Calculated properties

Within r2SCAN, the Va_{Al}^0 defect (next to 4 Rh and 4 Ru) in tetragonal Ru2RhAl3 (space group P4/mmm, #123) (supercell size: 24 atoms) is found to have a mean radial shift ⟨Δr⟩ of the defect's first neighbours (negative if inward) of -0.043 Å and a largest displacement of a host atom of 0.093 Å.

Within WC, the As_{i}^0 defect in monoclinic GaAl5As6 (space group P2, #3) (supercell size: 24 atoms, reference: pure elements) (remark: doubtful: it includes the strain energy of another functional's geometry) is found to have a formation enthalpy of 3.62 eV.

The H_{i}^0 defect in rhombohedral Pt2NiCuAl2 (space group R3m, #160) (supercell size: 24 atoms) was studied in optB86b-vdW, where its D(E) averaged from about 0.4 eV below to about 0.4 eV above E_F equals 0.533 states/eV per atom.

N substituting for Se in rock-salt ScSe (space group Fm-3m) (1 in 16) was studied in r2SCAN, where its a equals 5.424 Å, its mean dopant–neighbour distance over the 6 closest atoms equals 2.272 Å and its change in average atomic volume equals -2.044 %.